Computed values

SrScCuTe3 (P21/m) / PBEsol / VRH shear modulus G 21.86 GPa / E_Hill 55.92 GPa / ν_VRH 0.279 / longitudinal wave velocity of the polycrystalline aggregate 3.510 km s⁻¹ / transverse sound velocity vt of the polycrystalline aggregate 1.943 km s⁻¹ / Debye temperature from elastic constants 213.1 K
In5PdCa (P4/mmm) / rMS-RPBEl / DOS within ~0.4 eV of EF 0.349 states/eV per atom
GaRh2CaGe (P4/nmm) / vdW-DF (remark: doubtful: it includes the strain energy of another functional's geometry) / enthalpy of formation -0.7 eV/atom
WMg3O6 (P2_1/c), (001) facet, 11.3 Å thick film / PBEsol / surface energy γ 1.2 J m-2
FeCo4Ge, (100) film, about 15 Å thick (on the ordered crystal's own axes) / PBEsol / lattice constant a 3.473 Å / b-axis lattice constant 5.034 Å / average nearest-neighbor distance 2.410 Å / distance between the outermost atomic planes 13.45 Å
AuCu3 (Pmmm), (110) surface, 4.3 Å film / r2SCAN / work function Φ 5.0 eV
BiCuTlCl6 (C2) / PET-OMat-S (machine-learned potential) / enthalpy of formation -1.0 eV/atom
Be2SrPAs (I4mm) / PBEsol / volume per atom 17 Å3/atom
NiRhMg2Sb2 (Ibam), (010) facet, 12.4 Å thick film / PBEsol / DOS within ~0.2 eV of EF 0.658 states/eV per atom
CoPS (Pmn21), (010) surface, 13.1 Å film / mBEEF (remark: doubtful: it includes the strain energy of another functional's geometry) / surface energy γ 1.5 J m-2
Al7P2As3Sb2 (R3m), neutral As vacancy (site 3 of 3), 56 atoms/cell / TASK (remark: doubtful: the moment doesn't fit the electron count, so bands are partly filled on this k-mesh) / total magnetization of the cell 1.523 μ_B / maximum atom-resolved spin moment 0.091 μ_B
TiZr7N8 (P4/mmm), neutral interstitial B, 32 atoms/cell / r2SCAN+SOC / DOS within ~0.4 eV of EF 0.297 states/eV per atom
InAl2PdRh2Zr3 (Amm2) / SevenNet-l3i5 (machine-learned potential) (remark: doubtful: it relaxed to a cell whose proportions differ from the given one's by over 8%) / volume per atom 19 Å3/atom
InPd4Y5 (P4/mmm), (101) facet, 3.4 Å thick film / HSE06 / work function Φ 3.4 eV
Co6V7 (R-3m), (10-11) facet, 8.0 Å thick film / LDA (remark: doubtful: it includes the strain energy of another functional's geometry) / surface energy γ 3.5 J m-2
PdAu3In (C2/c), Hg substituting for In, 1 in 6 / r2SCAN / lattice constant a 4.084 Å / b-axis lattice constant 21.56 Å / lattice parameter c 3.981 Å / mean distance between the dopant and its 12 nearest neighbours 2.933 Å / relative change in mean atomic volume 0.104 %
LiBaGaP2 (C2/m) / HSE06 / calculated lowest direct band-gap energy E_dir 1.409 eV
SnPd2Sc, slab cut parallel to the (10-10) plane, approximately 12 Å thick, indexed in the ordered unit cell, with Pt on the outermost Pd sites / HSE06 / work function Φ 4.0 eV
WMo3Se4Te4 (Cm), sheet, 1 layer / rVV10 / energy of cleavage 0.5 J m-2
Al4CuPtCaSr (Pm) / PBEsol / DOS within ~0.4 eV of EF 0.424 states/eV per atom / energy relative to the composition-weighted average of Sr2PtCuAl4 and Ca2PtCuAl4 in their Amm2 forms 8.218 meV atom⁻¹
SnZnCu2SSe3 (P1), substitutional Cl on the S site, sublattice concentration 1/4 / r2SCAN+D3(BJ)-ATM / calculated widest band gap in the vicinity of the Fermi level 0.358 eV / calculated E_LUMO − E_HOMO 0.000 eV [measured: Cu2ZnSn(S0.25Se0.75)4 (alloy, kesterite, I-4): optical gap 1.1 eV (film, solar cell absorber, S/(S+Se) ratio by EDS, external quantum efficiency)]
M'-TaYO4 (P2/c), substitutional Sn on the Ta site, sublattice concentration 1/4 / PBEsol / substitution energy E_sub 6.8 eV
CuBaPS4 (I-4) / PBEsol / volume per atom 25 Å3/atom
Pt3CoFe2 (P2/m), (001) facet, 13.0 Å thick film / PBEsol / magnetization M 1.5 μ_B/atom